Formula	Space group	System	Functional	Mean NN distance [Å]	Film thickness (nucleus to nucleus) [Å]	Minimum nearest-neighbour distance [Å]
ordered Cd₀.₅Hg₀.₅S₀.₅Te₀.₅	R3m, rhombohedral	(11-20) surface, film 8.7 angstroms in thickness	GGA-PBEsol	2.557	7.498	2.475
wurtzite MgSe	P6₃mc, hexagonal	(10-10) surface, film 3.7 angstroms in thickness	GGA-PBEsol	2.493	1.780	2.493